Sn2GeSi (P-4m2), -0.5% (001) biaxial strain
functional: GFN1-xTB (tight binding)
E_strain: 0.314 meV per atom
average of the two in-plane principal stresses (tension taken as positive): -0.348 GPa

Al2SeS (P-6m2), -2.4% biaxial strain in the (0001) plane
functional: LDA
E_strain: 11.03 meV per atom
average of the two in-plane principal stresses (tension taken as positive): -3.405 GPa

Mo2STe3 (P-3m1), -0.75% biaxial strain in the (0001) plane
functional: rev-vdW-DF2
E_strain: 1.511 meV per atom
average of the two in-plane principal stresses (tension taken as positive): -1.303 GPa

L10 NiFe, uniaxial [001] strain of +1.5%
functional: CHGNet 0.3.0 (machine-learned potential)
E_strain: 0.400 meV per atom
uniaxial stress (+ tensile, − compressive): 0.765 GPa

Ba3SrSi8 (R32), +1.6% biaxial strain in the (11-20) plane, other dimensions held
functional: PET-OMat-S (machine-learned potential)
E_strain: 4.679 meV per atom
average of the two in-plane principal stresses (tension taken as positive): 1.805 GPa

Zn2InAl3O8 (Cm), uniaxial [100] strain of +1%
functional: PBEsol+D3(BJ)
E_strain: 0.866 meV per atom
uniaxial stress (+ tensile, − compressive): 2.656 GPa

Te2V2O9 (Fdd2), +2% biaxial strain in the (001) plane, other dimensions held
functional: PET-MAD-S 1.6 (machine-learned potential)
E_strain: 2.685 meV per atom
average of the two in-plane principal stresses (tension taken as positive): 1.508 GPa

Rb4PtPdC4 (P-3m1), +3% (0001) biaxial strain
functional: PBEsol
E_strain: 7.009 meV per atom
average of the two in-plane principal stresses (tension taken as positive): 1.403 GPa